formula & symmetry & functional & remark & result \\
\hline
C16H12N2O6Zn & P-1 & r2SCAN+rVV10 & - & volume per atom 10.1 Å3/atom \\
Co₂MnHf₃ & P4/mmm & r²SCAN & metallic, and in good metals electrons carry most of the heat & bulk-to-shear modulus ratio 2.00; longitudinal acoustic velocity 4.59 km s⁻¹; transverse speed of sound 2.52 km s⁻¹; average sound speed v_avg 2.80 km s⁻¹; TD 333 K; minimum lattice thermal conductivity κ_min 0.85 W/m·K \\
BaN₃Br & P2₁/m & r2SCAN shifted to the HSE06 gap & - & direct optical absorption onset E_onset at 1 μm⁻¹ 5.42 eV; calculated absorption onset relative to the band gap 0.22 eV; direct optical absorption onset E_onset at 10 μm⁻¹ 5.73 eV; direct optical absorption coefficient α at λ = 589 nm 0.00 per μm; ideal PCE at 0.5 μm absorber thickness (direct transitions only) 0.0 % \\
HfCu₂K₂Se₄ & C2/m & r²SCAN & - & electron effective mass along [010] 0.22 mₑ; electron mass 4° off the c-axis 0.75 mₑ; mn* at 4° to the bc-plane normal 3.6 mₑ \\
Ga₅LaCa₄ & P4/mmm & r²SCAN & - & average atomic basin volume of calcium from Bader analysis 14.8 Å³; average atomic basin volume of lanthanum from Bader analysis 24.7 Å³; average atomic basin volume of gallium from Bader analysis 32.8 Å³ \\
MnPt3Sb8 & R-3 & r²SCAN & - & average atomic basin volume of manganese from Bader analysis 13.9 Å³; average atomic basin volume of platinum from Bader analysis 22.9 Å³; average atomic basin volume of antimony from Bader analysis 24.5 Å³ \\
TiZr₂Ba₃O₉ & P3̄m1 & r2SCAN shifted to the HSE06 gap & - & static refractive index n(0) 2.11; electronic dielectric constant 4.46; 589 nm refractive index 2.17; zero-frequency electronic birefringence Δn(0) 0.000; birefringence at 589 nm 0.001; Abbe value 28 \\
IrNiTa & P6₃/mmc & r²SCAN & - & n(Ta 5d) per atom summed over filled states 4.0; normalized first moment of the occupied Ta 5d projected density of states about EF -3.96 eV; n(Ni 3d) per atom summed over filled states 8.8; normalized first moment of the occupied Ni 3d projected density of states about EF -2.91 eV; n(Ir 5d) per atom summed over filled states 7.9; normalized first moment of the occupied Ir 5d projected density of states about EF -4.03 eV \\
Ta3SnC2 & P63/mmc & r²SCAN & - & n(C 2p) per atom summed over filled states 3.3; normalized first moment of the occupied C 2p projected density of states about EF -5.30 eV \\
Pt₄Fe & R3̄m & r²SCAN & - & interband imaginary permittivity ε″ at 0.5 eV 111; interband imaginary permittivity ε″ at 0.75 eV 62; interband imaginary permittivity ε″ at 1 eV 45; interband imaginary permittivity ε″ at 1.25 eV 38; interband imaginary permittivity ε″ at 1.5 eV 31; interband imaginary permittivity ε″ at 2 eV 21 \\
CrPbCsF₆ & Imma & r2SCAN+U & - & Cr–F nearest-neighbor distance 1.90 Å; Pb–F nearest-neighbor distance 2.39 Å; Cs–F nearest-neighbor distance 2.98 Å \\
ordered MgTe₀.₈S₀.₂ & I4̄m2 & r2SCAN+SOC & - & spin splitting of the valence band 0.00 meV; conduction-band spin splitting Δc 0.00 meV \\
InZnAg₄ & C2/m & r²SCAN & - & real relative permittivity (n² − k²) at 633 nm -15; imaginary relative permittivity (2nk) at 633 nm 10 \\
Li₆NiFeC₂O₁₄P₂ & Pm & r2SCAN+U & - & average on-site plus induced spin moment μs per Ni 2 μB; average on-site plus induced spin moment μs per Fe 4 μB \\
InLa₂Sb & Cmcm & r2SCAN+rVV10 & - & normalized first moment of the occupied In 5p projected density of states about EF -1.21 eV; n(Sb 5s) per atom summed over filled states 1.5; normalized first moment of the occupied Sb 5s projected density of states about EF -8.87 eV; n(Sb 5p) per atom summed over filled states 3.7; normalized first moment of the occupied Sb 5p projected density of states about EF -2.08 eV \\
PuTh₂Ca₃P₆ & C2/m & r2SCAN+rVV10 & - & principal EFG component Vzz at the Th site 9.96 ×10²¹ V/m²; η of the EFG at Th 0.04; magnitude of CQ(Th) 749 MHz; Th NQR frequency ν_NQR (highest line) 225 MHz \\